Within PBE, brookite (TiO$_2$) (-3% uniaxial strain along [001], other dimensions held) is found to have a mean nearest-neighbour (NN) spacing of 1.880 Å, a d$_{min}$(O–first shell) of 1.859 Å and a distance from O to its farthest first-shell neighbor of 2.047 Å.